{"compound": "AuH2KO2", "space_group": "Pm, monoclinic", "method": "SevenNet-0 (machine-learned potential)", "volume per atom [Å^3/atom]": 13.7}